First-principles data

When sillenite Bi12BO20 is calculated with r²SCAN+rVV10, the max. atomic moment is 0.14 μB, the μ_0M_s is 0.02 T, the magnitude of the spin polarisation P at the Fermi energy is 99 % and the energy change from FM to the most stable non-FM ordering is 10 meV per magnetic atom.

When Ag8MnIn7Te12Se3I (space group P1) is calculated with r²SCAN+rVV10, the max. atomic moment is 4.33 μB, the μ_0M_s is 0.00 T and the energy change from FM to the most stable non-FM ordering is -5 meV per magnetic atom.

We ran r2SCAN on Al2Rh3Co3 (space group #123) (remark: the magnetic order is undecided) and found that its max. atomic moment is 2.15 μB, its μ_0M_s is 0.78 T, its magnitude of the spin polarisation P at the Fermi energy is 70 % and its energy change from FM to the most stable non-FM ordering is 2.2 meV per magnetic atom.

We ran r2SCAN on FeBaO4 (space group #62) and found that its max. atomic moment is 1.27 μB, its μ_0M_s is 0.00 T and its energy change from FM to the most stable non-FM ordering is -7 meV per magnetic atom.